First-principles data

Formula & Space group & Theory & Volume [Å³ per atom] \\
\hline
HoTl$_3$Sb$_2$Se$_6$ & C2/m, #12 & r²SCAN+rVV10 & 28.3 \\